DFT results

ωB97M-V/SMD//B3LYP-D4 gives HF attack on cluster-modeled low-k organosilicate (Si(OSiH₃)(CH₃)₂-OSiH₃) in water with Si-O bond rupture (with 3 extra explicit water molecules and 1 M etchant, via an associative route) (remark: this method missed its lab check) a ΔG‡ component at 25 °C from the electronic energy in vacuum of 71.4 kJ mol⁻¹, an implicit solvation contribution to the free energy barrier at 25 °C of -44.4 kJ mol⁻¹, a ZPE correction to the activation free energy at 25 °C of 4.0 kJ mol⁻¹, a thermal enthalpy term ΔH‡_therm of the Gibbs energy of activation at 25 °C of -3.7 kJ mol⁻¹ and a −TΔ‡S (25 °C) of 62.2 kJ mol⁻¹. ωB97M-V/SMD//B3LYP-D4 gives HF attack on a SiF₃-OSiH₃ cluster representing SiO₂ with Si–O bond rupture in aqueous medium (with 3 extra explicit water molecules and 1 M etchant, via an associative route) (remark: this method missed its lab check) a ΔG‡ component at 25 °C from the electronic energy in vacuum of -4.3 kJ mol⁻¹, an implicit solvation contribution to the free energy barrier at 25 °C of -17.0 kJ mol⁻¹, a ZPE correction to the activation free energy at 25 °C of 3.9 kJ mol⁻¹, a thermal enthalpy term ΔH‡_therm of the Gibbs energy of activation at 25 °C of -0.6 kJ mol⁻¹ and a −TΔ‡S (25 °C) of 51.7 kJ mol⁻¹. ωB97M-V/SMD//B3LYP-D4 predicts that the aqueous reaction in which water, with help from H₃PO₄, splits the Si-N bond of SiH₃-NHSiH₃ (a molecular model of polysilazane or H-rich nitride) (with 3 extra explicit water molecules and 1 M etchant, via an associative route) (remark: this method missed its lab check; ωB97M-V's Si-N barriers are far below those from measured etch rates) has a ΔG‡ component at 25 °C from the electronic energy in vacuum of -23.6 kJ mol⁻¹, an implicit solvation contribution to the free energy barrier at 25 °C of 7.9 kJ mol⁻¹, a ZPE correction to the activation free energy at 25 °C of 13.0 kJ mol⁻¹, a thermal enthalpy term ΔH‡_therm of the Gibbs energy of activation at 25 °C of -0.7 kJ mol⁻¹ and a −TΔ‡S (25 °C) of 53.7 kJ mol⁻¹. ωB97M-V/SMD//B3LYP-D4 predicts that Ge–Ge scission by F⁻ in aqueous media (germanium modeled as the Ge(GeH₃)F₂–GeH₃ cluster) (with 3 extra explicit water molecules and 1 M etchant, via an associative route) (remark: this method missed its lab check; B3LYP-D4 and ωB97M-V disagree, so the saddle may be misplaced; ωB97M-V's barriers for Ge and SiGe are far above those from measured etch rates) has a ΔG‡ component at 25 °C from the electronic energy in vacuum of 26.0 kJ mol⁻¹, an implicit solvation contribution to the free energy barrier at 25 °C of 29.6 kJ mol⁻¹, a ZPE correction to the activation free energy at 25 °C of 7.8 kJ mol⁻¹, a thermal enthalpy term ΔH‡_therm of the Gibbs energy of activation at 25 °C of -2.6 kJ mol⁻¹ and a −TΔ‡S (25 °C) of 63.8 kJ mol⁻¹.